crystal	symmetry	method	effective mass of electrons [m_0]
C6H21BN3P	Cc	r2SCAN+rVV10	1.00
Rb3K3CoF8	R-3m	r2SCAN+U	0.64
tetragonal La$_5$CuS$_8$	I-4, No. 82	r2SCAN meta-GGA	0.93
rhombohedral PdSc$_3$O$_6$	R-3, No. 148	r2SCAN meta-GGA	12.00
Rb5NbO4F2	Amm2	r2SCAN meta-GGA	0.59
MgAl6O10	Cm	r2SCAN meta-GGA	0.65
triclinic C$_{11}$H$_{15}$ClN$_4$O	P-1, No. 2	r2SCAN+rVV10	24.00
trigonal CsPbYI$_6$	P312, No. 149	r2SCAN+rVV10	4.60
tetragonal (XeF$_2$)(IF$_5$)	I4/m, No. 87	r2SCAN+rVV10	4.00
monoclinic CoBrF	C2/m, No. 12	r2SCAN+U+rVV10	20.00
monoclinic vanadium(IV) oxyfluoride	Cc, No. 9	r2SCAN+U	2.30
triclinic RbCrSn$_2$Cl$_8$	P-1, No. 2	r2SCAN+U+rVV10	10.00
Hg3GeO4	P1	r2SCAN+rVV10	0.62
monoclinic MgPu$_2$O$_8$	C2/m, No. 12	r2SCAN meta-GGA	3.00
trigonal CsMn$_2$GeCl$_8$	P-3, No. 147	r2SCAN+U+rVV10	0.87
monoclinic V$_2$MoO$_8$	C2/m, No. 12	r2SCAN meta-GGA	0.23
rhombohedral CsRbPdH$_2$	R3m, No. 160	r2SCAN+rVV10	0.83
tetragonal Ag$_2$InAsTe$_4$	I-4, No. 82	r2SCAN+rVV10	0.37
hexagonal Li$_2$Ba$_2$AsP	P-6m2, No. 187	r2SCAN+rVV10	0.44
triclinic La$_3$Y$_5$O$_{12}$	P1, No. 1	r2SCAN meta-GGA	0.67
triclinic InSnS$_2$	P-1, No. 2	r2SCAN+rVV10	0.77
triclinic SbHCl$_6$	P-1, No. 2	r2SCAN+rVV10	3.90
hexagonal CsCr$_3$S$_3$	P6$_3$/m, No. 176	r2SCAN meta-GGA	1.20
orthorhombic Sr$_2$HgSbP	Cmc2$_1$, No. 36	r2SCAN+rVV10	0.13
monoclinic C$_{30}$H$_{34}$O$_8$	C2, No. 5	r2SCAN+rVV10	8.50
Gd2MgO2Se2	P42/nmc	r2SCAN meta-GGA	1.40
rhombohedral Na$_2$CaMnBr$_6$	R3, No. 146	r2SCAN+U+rVV10	28.00
tetragonal NdTeF	P4/nmm, No. 129	r2SCAN meta-GGA	0.38
monoclinic CaAsSe$_3$	P2$_1$/c, No. 14	r2SCAN+rVV10	1.70
MgZn7O8	Cm	r2SCAN meta-GGA	0.24
CsGeNbS5	P-1	r2SCAN+rVV10	0.63
trigonal KSrYCl$_6$	P-31c, No. 163	r2SCAN+rVV10	4.00